Crystal; Symmetry; Case; Theory; Remark; Result
InZnAgSe3; Cm; -; SevenNet-0+D3(BJ) (machine-learned potential); -; average volume per atom 26.0 Å^3/atom
Rb2TeO4; I-42m; -; LDA; -; "minimum optical phonon frequency ω_min at the Γ point (imaginary modes negative) 48.01 cm^-1; average high-frequency dielectric constant 2.190; isotropically averaged refractive index n(λ → ∞) 1.480; birefringence (n_e − n_o) -0.010"
AlGa2InSb4; I-4; -; LDA; -; average volume per atom 29.1 Å^3/atom
NaPtPO4; I4/mcm; -; MACE-MPA-0+D3(BJ) (machine-learned potential); -; E_f -1.67 eV per atom
TeBr3; Cm; under 2 GPa; LDA; -; average volume per atom 28.2 Å^3/atom
Cu4SSeTe2; P3m1; +3% biaxial strain in (10-10), no Poisson relaxation; r2SCAN; -; minimum optical phonon frequency ω_min at the Γ point (imaginary modes negative) 37.66 cm^-1
GaInY; P3m1; -; PBEsol; -; computed band gap E_g 0.00 eV
Ta8AlGaGe2; P422; -; HSEsol+SOC; -; average volume per atom 16.5 Å^3/atom
AuCaSrBa2; P4/mmm; -; vdW-DF-cx; -; average volume per atom 45.4 Å^3/atom
Sc4PAsBi2; P2/m; under 0.5 GPa; PBEsol; without LO-TO splitting; maximum zone-center phonon frequency (no LO-TO splitting) 303 cm^-1
Zr2PtSi2; Immm; -; PBEsol; -; density of states within about 0.4 eV of the Fermi energy 0.550 states/eV per atom
CsRbCd2Sb2; P4mm; -; HSE06; -; density of states within about 0.2 eV of the Fermi energy 0.058 states/eV per atom
InHgBi2Sb2; Pm; -; r2SCAN+SOC; -; density of states within about 0.2 eV of the Fermi energy 0.515 states/eV per atom
Pd2NiW3Ti6; Immm; -; r2SCAN+rVV10; -; E_f -0.24 eV per atom
Al4CuRh5; P4/mmm; -; LDA; doubtful: it includes the strain energy of another functional's geometry; E_f -0.89 eV per atom
InGaBAlAs4; Pm; in the InGaBAlP4 lattice; r2SCAN; without LO-TO splitting; maximum zone-center phonon frequency (no LO-TO splitting) 633 cm^-1
AgAlSeTe; I212121; -; r2SCAN; -; "minimum optical phonon frequency ω_min at the Γ point (imaginary modes negative) 25.55 cm^-1; average high-frequency dielectric constant 6.847; isotropically averaged refractive index n(λ → ∞) 2.617"
Ni8V3Nb; Immm; -; HSE06; -; density of states within about 0.4 eV of the Fermi energy 0.364 states/eV per atom
Sr2Pd; Fm-3m; -; PBEsol; -; compression modulus 30 GPa
Ga4N3As; P3m1; under uniaxial strain of +1.5% in the [1-100] direction; r2SCAN; -; "density of states within about 0.2 eV of the Fermi energy 0.078 states/eV per atom; energy difference ΔE with respect to the unstrained lattice 1.581 meV per atom; uniaxial stress (tension positive) 2.716 GPa"
HfZrTiTe6; P312; -; r2SCAN+D3(BJ); -; average volume per atom 29.5 Å^3/atom
K4H2ClBr; P2/m; under 8 GPa; evGW0@r2SCAN; -; computed band gap E_g 7.64 eV
Co2TaMg; P4/mmm; biaxially strained by -0.8% in the (001) plane; r2SCAN; -; average volume per atom 14.2 Å^3/atom
beta-cristobalite silicon dioxide; I-42d; biaxially strained by +1.5% in the (110) plane; HSE06; -; minimum optical phonon frequency ω_min at the Γ point (imaginary modes negative) 110.3 cm^-1